monoclinic BaSr2RhO6 in P21/c, monoclinic
functional: DFT-r2SCAN
average QTAIM charge of Ba: 1.55 e
average QTAIM charge of Sr: 1.62 e
average QTAIM charge of Rh: 2.02 e
average QTAIM charge of O: -1.14 e

CeI2Br6 in C2/c
functional: DFT-HSE06
calculated electronic band gap: 1.17 eV

tetragonal WPdPt14 in P4/mmm, tetragonal
functional: DFT-r2SCAN
E_form: -0.10 eV/atom

orthorhombic Ni3IrGe2 in Pmc21, orthorhombic
functional: DFT-r2SCAN
E_form: -0.24 eV/atom

monoclinic Na2PuZrTe4 in P2/m, monoclinic
functional: r2SCAN+rVV10
calculated energy gap including spin-orbit interaction: 0.00 eV

rhombohedral Sr2LaPt9 in R-3m, rhombohedral
functional: DFT-r2SCAN
La quadrupolar coupling constant CQ (absolute value): 79.9 MHz
maximum lanthanum nuclear quadrupole resonance (NQR) frequency: 17.1 MHz

tetragonal Mg3VIr4 in P4/mmm, tetragonal
functional: DFT-r2SCAN
EFG Vzz (V): -1.19 ×10²¹ V/m²
vanadium electric field gradient (EFG) asymmetry parameter: 0.00
V quadrupolar coupling constant CQ (absolute value): 1.49 MHz
maximum vanadium nuclear quadrupole resonance (NQR) frequency: 0.319 MHz

Cs2Ga2P2S9 in Pmn21
functional: r2SCAN+rVV10
mean Cs Bader volume: 38.1 Å³
mean Ga Bader volume: 12.5 Å³
mean P Bader volume: 10.2 Å³
mean S Bader volume: 32.6 Å³

trigonal Cs3KCr2Br9 in P-3m1, trigonal
functional: r2SCAN+U+rVV10
Br 4p orbital occupancy per atom: 5.6
centre of gravity of the occupied Br 4p states with respect to the top of the valence band: -2.73 eV

Y5ZnBi2 in Pnma
functional: r2SCAN+rVV10
Y-4d N(EF) per eV per Y atom: 0.55
Zn-3d N(EF) per eV per Zn atom: 0.010
Bi-6s N(EF) per eV per Bi atom: 0.004
Bi-6p N(EF) per eV per Bi atom: 0.045

Ca3IrGa3 in C2/m
functional: DFT-r2SCAN
width of the energy range where the principal components of Re ε differ in sign: 0.00 eV
average interband ε₂ between 800 and 2500 nm: 26

tetragonal ordered Rb0.5Na0.5AlSi in P4mm, tetragonal
functional: DFT-r2SCAN
plasma energy ħω_p: 1.70 eV
root mean square (RMS) electron velocity on the Fermi surface: 3.99 ×10⁵ m/s
ρ0λ product: 78.2 ×10⁻¹⁶ Ω m²
ωp,min: 0.15 eV
Drude plasma energy (maximum over directions): 2.09 eV
ρ0λ along the best axis: 52.4 ×10⁻¹⁶ Ω m²

orthorhombic Ca2LaPt in Cmcm, orthorhombic
functional: DFT-r2SCAN
La 5d orbital occupancy per atom: 2.5
occupied La 5d band center relative to the Fermi level: -1.62 eV
La 4f orbital occupancy per atom: 0.1
occupied La 4f band center relative to the Fermi level: -2.46 eV
Pt 5d orbital occupancy per atom: 9.2
occupied Pt 5d band center relative to the Fermi level: -3.49 eV

rhombohedral CrIr2Pd in R-3m, rhombohedral
functional: DFT-r2SCAN
E_form: -0.11 eV/atom

monoclinic SbF4 in P21/c, monoclinic
functional: r2SCAN+rVV10
effective electron mass at 8° to the ab-plane normal: 0.61 mₑ
conduction-band effective mass at 8° from the a axis: 2.0 mₑ
conduction-band effective mass along b: 2.4 mₑ

triclinic C12H13N3O in P-1, triclinic
functional: r2SCAN+rVV10
hull distance: 144 meV atom⁻¹
cohesive energy Ec: 4.97 eV/atom
density: 1.38 g/cm³

monoclinic YSc2Zr3N6 in C2/m, monoclinic
functional: DFT-r2SCAN
EFG Vzz (Y): -0.35 ×10²¹ V/m²
yttrium electric field gradient (EFG) asymmetry parameter: 0.51
EFG Vzz (Sc): 0.16 ×10²¹ V/m²
scandium electric field gradient (EFG) asymmetry parameter: 1
Sc quadrupolar coupling constant CQ (absolute value): 0.875 MHz
maximum scandium nuclear quadrupole resonance (NQR) frequency: 0.167 MHz

monoclinic RuHCl5 in C2/c, monoclinic, 99Ru Mössbauer spectrum
functional: r2SCAN+rVV10
isomer shift (IS) at the Ru site relative to Ru metal: -0.41 mm/s
ruthenium nuclear quadrupole coupling e²Qq: 0.39 mm/s
EFG Vzz (Ru): 4.99 ×10²¹ V/m²
ruthenium electric field gradient (EFG) asymmetry parameter: 0.52

orthorhombic Ca2CuIn3 in Pmm2, orthorhombic
functional: DFT-r2SCAN
R(450 nm): 50 %
R(550 nm): 56 %
R(633 nm): 66 %
R(650 nm): 69 %

tetragonal LaPd4Bi4 in I4/m, tetragonal
functional: r2SCAN+rVV10
DOS(EF): 0.49 per eV per atom

hexagonal Ti3MnRh2Al3 in P-62m, hexagonal
functional: DFT-r2SCAN
minimum Ti–Mn interatomic distance: 2.42 Å
minimum Ti–Rh interatomic distance: 2.66 Å
minimum Rh–Al interatomic distance: 2.68 Å

BaGa2Te2Se2 in Cccm
functional: r2SCAN+rVV10
conduction-band effective mass: 0.34 mₑ

tetragonal Mn2FeNi in I-4m2, tetragonal
functional: DFT-r2SCAN
net magnetization: 0.70 Bohr magnetons per atom

monoclinic Rb2Cr4O13 in P21/c, monoclinic
functional: r2SCAN shifted to the HSE06 gap
direct absorption onset at α = 1 μm⁻¹: 3.74 eV
calculated absorption onset relative to the band gap: 0.45 eV
direct absorption onset at α = 10 μm⁻¹: 3.86 eV
direct contribution to the absorption coefficient at 589 nm: 0.00 per μm
ideal solar cell efficiency for a 0.5 μm thick absorber with direct absorption only: 1.1 %